H/Si(100)-(2×1) at 1 ML coverage (one H on each dimerized Si), band of the umbrella of CH3 bonded to N (3 modes per cell) at the reacting site after the step Si-H* + Hf(NEtMe)4 → Si-Hf(NEtMe)3* + HNEtMe, supercell cross-section 1.2 nm² by PBEsol (remark: the product may have lower forms) → harmonic wavenumber (intensity-weighted mean) 1372 cm-1
hydroxylated α-Al₂O₃(11̄02) (4.1 terminal OH/nm², 4.1 bridging OH/nm²), band of the Al-O stretch of OH bonded to Al (mixed with the motion of the slab's own bonds; 5 modes per cell), supercell cross-section 1.2 nm² by PBEsol (remark: such values missed their lab check in r2SCAN+rVV10) → harmonic wavenumber (intensity-weighted mean) 646 cm-1
β-Si₃N₄, Mg at the Si position, charge 0, Cs symmetry, local vibrational mode: the 5th highest of 6, mostly of atoms other than the defect's Mg, in a phonon gap by r2SCAN (remark: its lab check passed, but had no case like this; a nearby empty level may soften the modes too much) → harmonic wavenumber 823 cm-1, harmonic wavenumber (²⁶Mg in place of ²⁴Mg at the defect's Mg) 820 cm-1, harmonic wavenumber (¹⁵N in place of ¹⁴N at an N 1.92 Å from the defect's Mg) 808 cm-1
alpha-quartz SiO₂ (space group P3₂21, #154), F-C pair (F_{O}–C_{Si}), charge 0, C1 symmetry, local vibrational mode: the 3rd highest of 4, in a phonon gap by r2SCAN (remark: its lab check passed, but had no case like this; may lie within the host's longitudinal optical band) → harmonic wavenumber 911 cm-1, harmonic wavenumber (¹³C in place of ¹²C at the defect's C) 907 cm-1
monoclinic HfO₂, O-H pair (Oᵢ–Hᵢ), charge -1, C1 symmetry, local vibrational mode: the highest of 3, mainly a stretch of O-H by HSE06 at r2SCAN's lattice → harmonic wavenumber 3725 cm-1